r²SCAN run on Fe1 Mn1 Nb1 Ti1 (P4mm) finished: electric field gradient Vzz at Fe = -1.00 ×10²¹ V/m², ηQ(Fe) = 0.00